At the EAM (force field) level, FeCo3 (P4/mmm) shows a cell volume per atom of 11.2 Å³ per atom.

At the DFT-r2SCAN level, TaNbCo3Cu3 (P-6m2) (-1.2% biaxial strain in the (11-20) plane) shows a calculated electronic band gap of 0.00 eV.

At the DFT (LDA) level, ZrCl4 (P2/c) (+1.2% shear strain between [001] and [010]) shows a strain-induced change in total energy of 0.144 meV atom⁻¹ and a shear stress τ of 0.152 GPa.

At the DFT-r2SCAN level, A15 Nb3Ir (+2.4% biaxial strain in the (001) plane) shows a strain-induced change in total energy of 27.74 meV atom⁻¹ and an average in-plane stress (σ_xx + σ_yy)/2 (tensile > 0) of 10.79 GPa.

At the DFT-r2SCAN level, a two-dimensional structure of ZrSnTe4 (remark: without LO-TO splitting) shows a highest Γ-point phonon frequency of 195 cm-1.

According to PBE+U, Ba6IrMn5O18 (P3m1) has an E_f of -2.40 eV atom⁻¹.

At the SevenNet-l3i5+D3(BJ) (machine-learned potential) level, Mg3Cd3S4Se2 (Cm) (remark: without LO-TO splitting) shows a highest Γ-point phonon frequency of 275 cm-1.

At the DFT (LDA) level, AlBNAs (Pmm2) (at 12 GPa) shows an electronic DOS in a window of about ±0.2 eV centered on the Fermi energy of 0.176 states/eV per atom and a mean Fermi speed of 8.658 10⁵ m/s.